Calculated properties

| compound | symmetry | case | experiment | method | result |
|---|---|---|---|---|---|
| RbLi2F3 | Cmc21 | - | - | r2SCAN | formation energy -3.06 eV per atom |
| Bi2ThCs2 | Ibam, #72 | - | - | r2SCAN+rVV10 | mean atomic volume 54.3 Å^3/atom |
| ReBr2Cl2 | Fdd2, #43 | - | - | r2SCAN+rVV10 | net spin moment 0.00 μB/atom |
| Li3TbHg4 | Im-3m | - | - | r2SCAN | crystallographic density Dx 9.56 g/cm^3; ΔE vs. competing phases 102 meV per atom; N(EF) 0.68 per eV per atom |
| Ni4CeLiAs4 | Pmma, #51 | - | - | r2SCAN | maximum local magnetic moment 0.77 Bohr magnetons; magnetisation μ0M 0.00 T; Fermi-level spin polarization magnitude 0.0 %; energy of the lowest non-ferromagnetic order relative to the ferromagnetic state -10 meV per magnetic atom |
| AgLiRbCl3 | Cc, #9 | - | - | HSE06 | mean atomic volume 29.5 Å^3/atom |
| AuMgCl3 | Pnma, #62 | - | - | r2SCAN | mean atomic volume 23.6 Å^3/atom |
| HAsO3 (arsenenic acid) | P4_2nm, #102 | - | - | r2SCAN+rVV10 | calculated minimum vertical gap between the valence and conduction bands 2.02 eV |
| PdLi2H2 | I4/mmm, #139 | - | - | r2SCAN | crystallographic density Dx 4.14 g/cm^3; ΔE vs. competing phases -37 meV per atom; cohesive energy Ec 2.85 eV per atom; N(EF) 0.07 per eV per atom |
| CaBa2CsF7 | P4/mbm, #127 | - | - | r2SCAN | net spin moment 0.00 μB/atom |
| AgCuS | Cmcm | - | density 6.33 g/cm³ (stromeyerite, calculated from X-ray cell) | r2SCAN | crystallographic density Dx 6.14 g/cm^3; ΔE vs. competing phases 17 meV per atom; cohesive energy Ec 3.42 eV per atom |
| NiRa2PoO6 | R-3m, #166 | - | - | r2SCAN+U | crystallographic density Dx 8.79 g/cm^3 |
| LuOF (lutetium oxide fluoride) | P4/nmm, #129 | - | - | PBE | formation energy -3.69 eV per atom |
| TaON | P213 | - | - | r2SCAN | formation energy -1.83 eV per atom |
| InAlTe3 | Cc | - | - | HSE06 | calculated minimum vertical gap between the valence and conduction bands 1.86 eV |
| Mo3P4 | P-6m2 | - | - | r2SCAN | net spin moment 0.00 μB/atom |
| LaSrN2 | C2/m, #12 | - | - | r2SCAN | formation energy -1.06 eV per atom |
| GeNCl | Pca21 | - | - | DD-RSH-CAM with spin-orbit coupling | calculated Eg^dir − Eg (DD-RSH-CAM) 0.01 eV |
| Sn2P2S6 (tin hexathiohypodiphosphate) | C2/c, #15 | - | Sn2P2S6 (monoclinic, first modification): density 3.54 g/cm³ | r2SCAN+rVV10 | crystallographic density Dx 3.25 g/cm^3; ΔE vs. competing phases 21 meV per atom; cohesive energy Ec 3.66 eV per atom |
| hexagonal Laves phase Os2Sc | - | - | - | r2SCAN | mean atomic volume 16.5 Å^3/atom |
| Cd2CO6Se | P2_1/m, #11 | - | - | r2SCAN | crystallographic density Dx 5.35 g/cm^3; ΔE vs. competing phases 42 meV per atom; cohesive energy Ec 4.20 eV per atom |
| Ta2KCsO6 | P4/mmm, #123 | - | - | r2SCAN+rVV10 | net spin moment 0.00 μB/atom |
| TaCs3Se4 | I-43m, #217 | spin polarization neglected | - | r2SCAN | formation energy -1.35 eV per atom |
| elpasolite CeNaCs2F6 | - | - | - | a learned potential, at 300 K with vibrations, on a structure that the potential relaxed and DFT didn't | mean atomic volume at room temperature from a machine-learned force field with lattice vibrations 19.79 Å^3/atom |